Calculated properties

With HISS+SOC, we obtain for As3PS6 (P21) (remark: doubtful: it includes the strain energy of another functional's geometry) an energy of mixing from As2S3 and P2S3 in the P21/c structure of -0.607 meV/atom.